{"formula": "Sr2AuSn3", "sg": "Fmmm", "case": "197Au Mössbauer spectrum", "xc": "DFT (r2SCAN)", "quadrupole splitting (QS) at the Au site [mm/s]": 2.28, "Vzz(Au) [×10²¹ V/m²]": 21.5, "gold electric field gradient (EFG) asymmetry parameter": 0.03}
{"formula": "CeThIr₂P₂", "sg": "P3̄m1", "case": "recoil-free γ-ray resonance absorption by iridium-193", "xc": "DFT (r2SCAN)", "quadrupole splitting (QS) at the Ir site [mm/s]": 6.65, "Vzz(Ir) [×10²¹ V/m²]": 43.1, "iridium electric field gradient (EFG) asymmetry parameter": 0.03}
{"formula": "Ca₂Rh₃AuSn₄", "sg": "P4̄m2", "case": "recoil-free γ-ray resonance absorption by gold-197", "xc": "DFT (r2SCAN)", "quadrupole splitting (QS) at the Au site [mm/s]": 1.24, "Vzz(Au) [×10²¹ V/m²]": 11.7, "gold electric field gradient (EFG) asymmetry parameter": 0.00}
{"formula": "BaMnIrO₆", "sg": "P312", "xc": "DFT (r2SCAN)", "Néel temperature [K]": 234}
{"formula": "NaLiPb₂Br₆", "sg": "R3", "xc": "r2SCAN+rVV10", "u_rms of Br along c at 298 K [Å]": 0.184, "√⟨u_⊥c²⟩ of Br at 298 K [Å]": 0.175}
{"formula": "aluminum tetraoxycarbide", "sg": "Cmc2₁", "xc": "DFT (r2SCAN)", "remark": "signs depend on the cell's orientation", "electronic EO coefficient r51^el [pm/V]": 0.29, "electronic EO coefficient r13^el [pm/V]": 0.29, "electronic EO coefficient r42^el [pm/V]": -0.03}
{"formula": "Ti6Co7Ga16", "sg": "I4/mmm", "xc": "DFT (r2SCAN)", "bulk modulus B0 [GPa]": 135}
{"formula": "Pd₂AgAu", "sg": "R3m", "case": "recoil-free γ-ray resonance absorption by gold-197", "xc": "DFT (r2SCAN)", "quadrupole splitting (QS) at the Au site [mm/s]": 0.53, "Vzz(Au) [×10²¹ V/m²]": 4.95, "gold electric field gradient (EFG) asymmetry parameter": 0.00}
{"formula": "L10 MnPd", "sg": "P4/mmm", "xc": "r2SCAN + spin-orbit coupling", "MAE/V [MJ/m³]": -0.29, "E_MAE [meV per magnetic atom]": -0.053}
{"formula": "RbMgVCl6", "sg": "C2", "xc": "r2SCAN + spin-orbit coupling", "MAE/V [MJ/m³]": 0.0014, "E_MAE [meV per magnetic atom]": 0.0022}
{"formula": "K₂LiGaF₆", "sg": "Fm3̄m", "case": "Mg on the Ga site (Mg_Ga), at the chemical potential limit most favorable to the defect", "xc": "r2SCAN with HSE06 band edges", "remark": "further charges may be stable", "defect formation energy at mid-gap [eV]": -1.36}
{"formula": "TiCuAu₂", "sg": "Pmmn", "case": "recoil-free γ-ray resonance absorption by gold-197", "xc": "DFT (r2SCAN)", "quadrupole splitting (QS) at the Au site [mm/s]": 0.68, "Vzz(Au) [×10²¹ V/m²]": 6.42, "gold electric field gradient (EFG) asymmetry parameter": 0.10}
{"formula": "CoNi4Rh4", "sg": "I4/mmm", "xc": "r2SCAN + spin-orbit coupling", "orbital moment per Rh atom (M ∥ c) [Bohr magnetons]": 0.057, "orbital moment μL of Rh for spins parallel to the a axis [Bohr magnetons]": 0.053}
{"formula": "Mg2GaPN4", "sg": "Pmn21", "case": "interstitial Ga", "xc": "hybrid DFT (HSE06)", "ε(+3/+1) − Ev [eV]": 2.14, "Ec − ε(+3/+1) [eV]": 1.91}
{"formula": "V₂NiPt₆", "sg": "Fmmm", "xc": "r2SCAN + spin-orbit coupling", "orbital moment per Ni atom (M ∥ c) [Bohr magnetons]": -0.007}
{"formula": "Na₆Ge₂S₇", "sg": "C2/c", "case": "hole transport", "xc": "r2SCAN + spin-orbit coupling", "remark": "The holes are so heavy that they may hop rather than move in bands, which the calculation assumes", "maximum power factor divided by relaxation time at room temperature [×10¹⁰ W/(m K² s)]": 6.7, "maximum power factor divided by relaxation time at 600 K [×10¹⁰ W/(m K² s)]": 9.6}
{"formula": "PtAgBi₆", "sg": "R3̄", "xc": "r2SCAN+rVV10", "Vzz(Pt) [×10²¹ V/m²]": 1.78, "platinum electric field gradient (EFG) asymmetry parameter": 0.00}
{"formula": "B-tantala", "case": "Ag interstitial defect (Agᵢ), at the chemical potential limit most favorable to the defect", "xc": "r2SCAN with HSE06 band edges", "remark": "further charges may be stable", "formation energy E_f of the defect with charge +1 for a Fermi level at the top of the valence band [eV]": -0.76}
{"formula": "Rb₃KAu₂Sb₂", "sg": "Pm", "xc": "r2SCAN+rVV10", "magnitude of the Au quadrupole coupling constant [MHz]": 654, "maximum gold nuclear quadrupole resonance (NQR) frequency [MHz]": 327}
{"formula": "VFe₄AlSi₂", "sg": "R3̄m", "case": "hole transport", "xc": "HSE06 + spin-orbit coupling", "thermoelectric power (TEP) at 900 K with doping of 1e+18 per cubic centimetre [μV K⁻¹]": 732, "thermoelectric power (TEP) at 900 K with doping of 1e+19 per cubic centimetre [μV K⁻¹]": 543, "thermoelectric power (TEP) at 900 K with doping of 1e+20 per cubic centimetre [μV K⁻¹]": 347, "thermoelectric power (TEP) at 900 K with doping of 1e+21 per cubic centimetre [μV K⁻¹]": 165}
{"formula": "tetragonal BaZrN₂(001) on top of tetragonal Bi₂O₂Te(103)", "xc": "r2SCAN+rVV10 with HSE06 band edges", "conduction band offset of BaZrN₂ with respect to Bi₂O₂Te [eV]": 1.78}
{"formula": "rubidium lanthanum tungstate", "sg": "C2/m", "case": "Nb on the W site (Nb_W), Wyckoff position 4h (0, 0.34, 0.5), at the chemical potential limit most favourable to the defect", "xc": "r2SCAN with HSE06 band edges", "formation energy E_f of the defect with charge +2 for a Fermi level at the top of the valence band [eV]": 0.06, "formation energy E_f of the defect with charge 0 for a Fermi level at the top of the valence band [eV]": 1.75, "formation energy E_f of the defect with charge -1 for a Fermi level at the top of the valence band [eV]": 3.02}
{"formula": "Ca₁₃Ir₂", "sg": "P1̄", "xc": "DFT (r2SCAN)", "electron population outside the atomic regions per formula unit": 0.43}
{"formula": "Pd₅PtSb₂", "sg": "Pbam", "xc": "DFT (r2SCAN)", "Vzz(Pt) [×10²¹ V/m²]": -20.9, "platinum electric field gradient (EFG) asymmetry parameter": 0.06}